Calculated properties

Task: estimate the r²SCAN on r²SCAN+rVV10 geometries result for a surface O atom (bonded to H and Si, and to Fe of the adsorbate; level with the adsorbate-free surface's top heavy atom) beside the adsorbed product of the step O-Fe(C5H5)* + HCOOH → O-Fe(O2CH)* + CpH (earlier: FeCp2 binds at O-H and loses Cp as CpH) on (101)-oriented α-cristobalite SiO2 with a single-silanol surface concentration of 4.9 × 10¹⁴ cm⁻² (at a coverage of 0.61/nm²) (remark: the product may have lower forms).
Answer: Bader charge of O (ground state) -1.46 e

Q: What does DFT (PBEsol) give for perovskite PbTiO3 ((111) film at -2% biaxial strain, space group P1) (remark: not checked against measurements; functionals give different space groups)?
A: The lowest zone-center optical phonon (20-atom cell, no LO-TO splitting) is 51 cm-1 and the highest zone-center optical phonon (20-atom cell, no LO-TO splitting) is 805 cm-1.

Task: estimate the RPBE//rev-vdW-DF2 result for H2O2* → 2 OH* on Mo(110) with 2.3 EtCp/nm² preadsorbed (slab area 1.75 × 10⁻¹⁴ cm² per cell) (remark: no saddle, as the path falls straight to the products).
Answer: energy of the proposed path's top above the separately adsorbed products 4.92 eV

Task: estimate the r²SCAN+rVV10 result for a short-circuited stack of SrO-terminated SrRuO3(001) bottom electrode, tetragonal P4mm BaTiO3 (001) film and Pd(001) top electrode (17 cation planes thick, ending in TiO2, cubic perovskite SrRuO3 and fcc Pd strained to fit the film, abrupt single-domain model, polarized away from the top interface, reached by spontaneous reversal from the opposite polarity, planes counted from the interface that the polarization points away from) (remark: not checked against measurements).
Answer: out-of-plane polar cation-anion offset in cation plane 1 0.09 Å, out-of-plane polar cation-anion offset in cation plane 2 0.09 Å, out-of-plane polar cation-anion offset in cation plane 3 0.13 Å, out-of-plane polar cation-anion offset in cation plane 4 0.11 Å, out-of-plane polar cation-anion offset in cation plane 5 0.13 Å and out-of-plane polar cation-anion offset in cation plane 6 0.11 Å

Q: What does r²SCAN+rVV10//rev-vdW-DF2 give for RhF6* → RhF5* + F* on Rh(111) precovered with 6.0 NH/nm² (slab area 1.01 × 10⁻¹⁴ cm² per cell) (remark: the same calculation in rev-vdW-DF2 missed its lab check on clean surfaces' barriers; the layer rearranges into a higher form than its reference, and a lower one may exist; any barrier to entering the layer is left out; the slab's lower magnetic state isn't used)?
A: The energy of the transition state relative to the gas-phase reactant is -4.88 eV.

Q: What does RPBE on r²SCAN+rVV10 geometries give for a capacitor at V = 0 (film: wurtzite Ga0.67Sc0.33N (0001), both electrodes: RuAl (001) with Ru termination) (8 cation monolayers, ordered supercell with zigzag chains of the less abundant cation, CsCl-type RuAl strained to match the film in-plane, single-domain) (remark: the same calculation in r2SCAN+rVV10 missed its lab check; an interface reacted; includes any change in the interface's bonding)?
A: The change in the electron barrier on polarization switching (pointing away from the electrode minus toward it) is 0.53 eV.

Q: What does LAK on r²SCAN geometries give for c-Si (Fd-3m) at a substitutional Mn doping level of 3.9×10²⁰ cm⁻³ (atomic fraction 0.781%) (neutral dopants on a regular lattice, r2SCAN cell of the dopant-free crystal, SOC off) (remark: not checked against measurements; one dopant per cell can't show mixed charge states)?
A: The number of free carriers per dopant in the host's bands is 0.00.

Task: estimate the PBEsol on HSE06 geometries result for a boron atom occupying a silicon lattice site complexed with a fluorine interstitial defect (B_Si–F_i) in zinc-blende Si0.5Ge0.5 (an ordered alloy, charge -1, spin 1/2, about C3v symmetry, nucleus: Si with 4 Ge at 2.36 to 2.40 Å, 2.36 Å from the atom with the most spin, mean of 3 alike) (remark: this charge is never the stable one; probably depends on the cell's size; the isotropic part lacks core polarization).
Answer: isotropic ²⁹Si hyperfine coupling a -60.6 MHz and axial ²⁹Si hyperfine coupling b (A∥ = a + 2b) -1.90 MHz

Task: estimate the LC-ωPBE-D3(BJ)/SMD//B3LYP-D4 with no outer waters result for the reaction [Ce(H2O)8]³⁺ + C5H7NO4²⁻ ⇌ [Ce(C5H7NO4)(H2O)5]⁺ + 3 H2O in aqueous solution (ligand, in any protonation state: L-glutamate) (remark: the same calculation in ωB97M-V/SMD missed its lab check; the method's mean absolute error on like measurements is 10.4 log units).
Answer: log10 of the binding constant at 25 °C 19.7

Task: estimate the r²SCAN+rVV10 result for the reaction Hf-N + H2 → Hf-H + H-N of one molecule with one Hf-N bond in a-Hf2Si2O5N2 (at one 2.01 Å Hf–N bond selected for a low transition-state energy, attacked Hf coordinated by 3 O and 2 N, leaving N by 4 Hf at 96°, 103° and 151° to that bond) (remark: not checked against measurements; a learned potential made the glass; the search is unsure in glasses with a metal).
Answer: energy of the molecule beside the bond before it reacts (relative to the free gas and the empty glass) 0.07 eV

Q: What does HSE06 hybrid DFT give for fluorine substituting for oxygen in amorphous InGaZnO4 (O site, host bond lengths O–Ga 1.92 Å, O–Zn 2.00 Å, O–Ga 2.11 Å, O–In 2.25 Å) (remark: a learned potential made the glass; not checked against measurements; one site in one model)?
A: The Fermi level, counted upwards from the conduction band minimum, at which the ion takes two electrons and parts into a neutral O vacancy and a distant ion (charge +1) is 0.87 eV.

Q: What does harmonic transition-state theory on rev-vdW-DF2 give for the reaction ScCp2Cl* → ScCpCl* + (Cp)* on Al/Sc-terminated Al3Sc(111) precovered with 2.5 (Cp) per nm² (slab area 2.03 × 10⁻¹⁴ cm² per cell) (remark: this method missed its lab check on clean surfaces' barriers; the path may rise further; a lower path may have been missed; only an estimate, as no saddle converged; may be too fast, as any rise to the separated fragments isn't counted; DFT didn't follow the whole path)?
A: The log10 of the reaction probability per collision from the gas (300 °C, if the layer doesn't block it) is -7.3.

Q: What does r²SCAN with semicore states give for an O atom (bonded to 3 Ga at 1.86 to 1.90 Å) (the lower in coupling of 2 such) in amorphous GaZnO_x (Ga/Zn = 1/1) (no defects, quench #3) (remark: such values missed their lab check; a learned potential made the glass)?
A: The quadrupole coupling C_Q of ¹⁷O is 5.91 MHz.

Task: estimate the binary-encounter-Bethe (BEB) theory on Hartree-Fock orbitals with an ωB97M-V threshold result for gaseous SeH(NMe2) (name: (dimethylamido)hydridoselenium) (remark: this method missed its lab check).
Answer: peak total electron-impact ionization cross section 12.3 Å²

Task: estimate the r²SCAN-D4/SMD//B3LYP-D4 with no outer waters result for the aqueous conversion of [Cr(C6H5O7)(OH)(H2O)2]⁻ (octahedral, quartet, ligand bound by 1 alcohol O and 2 carboxyl O, protonated at carboxyl O) to [Cr(C6H4O7)(H2O)3]⁻ (octahedral, quartet, ligand bound by 1 alcohol O and 2 carboxyl O) (balanced by liquid water; ligand, in any protonation state: citrate) (remark: not checked against measurements).
Answer: standard Gibbs energy change at 25 °C 19.5 kJ/mol

Task: estimate the r2SCAN meta-GGA result for an H atom (of a hydroxyl; nearest O at 0.973 and 2.22 Å; its O has Ga at 1.98 Å (which has 3 O), Ga at 2.14 Å (5 O), In at 2.26 Å (5 O)) at interstitial H (charge -1; as a hydroxyl; nearest metals Ga at 2.4 Å, Ga at 2.7 Å, Ga at 2.7 Å, Zn at 2.7 Å and Zn at 2.7 Å) in amorphous oxide with a metal composition of In:Ga:Zn = 1:3:2 (remark: such values missed their lab check, which had only other elements; a learned potential made the glass; metals trap two of the electrons, and in HSE06 such forms are almost never as stable as charge +1; includes a lasting rearrangement of the glass).
Answer: quadrupole coupling C_Q of ²H 0.274 MHz and field-gradient asymmetry η 0.03

Task: estimate the r2SCAN meta-GGA result for Ge migration by the vacancy mechanism in MoC [P-6m2] (on Mo's site, paired with a vacancy of Mo) (remark: not checked against measurements).
Answer: solute-vacancy binding energy (positive if they attract) 0.83 eV

Q: What does rev-vdW-DF2 give for an ordered monolayer of the carboxylic acid C11H5F17O2 (R-COOH → RCOO* + ½ H2, R = 1H,1H,2H,2H-perfluorodecyl) on bare WC(0001), ending in W (2.73 molecules per nm², 1 per cell) (remark: this kind of calculation missed its lab check; a carboxylate has bent over, and binds through its carbon too)?
A: The monolayer thickness (from the uncoated surface's top atom to the molecules', not counting H) is 11.0 Å.

Task: estimate the rev-vdW-DF2 result for AlHI2(a) → AlHI(a) + I(a) on the Al-terminated (10-11) face of Ni2Al3 (remark: this method missed its lab check).
Answer: activation barrier from the adsorbed reactant 0.28 eV and energy of the transition state relative to the gas-phase reactant -2.43 eV

Q: What does PBEsol ΔSCF on r²SCAN+rVV10 geometries give for a C atom (bonded to 3 H and N; one of 2 alike) of intact adsorbed HNMe2 on bare anatase TiO2(101) (coverage 0.86 per nm²) (remark: not checked against measurements)?
A: The core-level C 1s binding-energy shift (relative to C bonded to 3 H and N in gaseous HNMe2) is -0.12 eV.

Task: estimate the RPBE result for interstitial He in Ta [Im-3m] (in the lowest form on its migration path) (remark: the same calculation in PBEsol missed its lab check).
Answer: lowest principal value of the elastic dipole (positive if it expands the crystal) 7.0 eV, middle principal value of the elastic dipole (positive if it expands the crystal) 7.0 eV and highest principal value of the elastic dipole (positive if it expands the crystal) 8.6 eV

Q: What does r2SCAN meta-GGA give for diffusion of the pair of substitutional P and a vacancy on Al sites along the coincidence interface of Al3Sc(111) with O-terminated α-quartz SiO2(0001) (matched at 3:4 surface cells, rotated by 30°, SiO2 strained by 1.7% and 1.7%) (remark: this method missed its lab check; an idealized interface; a lower structure may exist)?
A: The segregation energy from the same defect in bulk Al3Sc (negative if bound) is -3.05 eV.

Task: estimate the r2SCAN meta-GGA result for GaP (F-43m) with Te on 1.56% of the P sites (3.9×10²⁰ cm⁻³) (periodic array of neutral dopants, at the undoped r2SCAN lattice, no spin-orbit coupling) (remark: not checked against measurements).
Answer: number of free electrons per dopant 1

Q: What does r²SCAN+rVV10 give for an N atom (in C8H24N4Ta; bonded to 2 C and Ta; accepting an H bond from O; one of 2 alike) of the adsorbed product of the step O-H* + Ta(NMe2)5 → O-Ta(NMe2)4* + HNMe2 on hydroxylated (111)-oriented slab of bixbyite In2O3 with 3.4 bridged OH groups per nm² (at a coverage of 0.56/nm²) (remark: the product may have lower forms)?
A: The shortest bond length N-C is 1.45 Å, the longest bond length N-C is 1.46 Å, the bond length N-Ta is 2.08 Å, the hydrogen-bond length from H to its acceptor (accepted from O) is 2.07 Å and the height above the adsorbate-free surface's top heavy atom is 2.4 Å.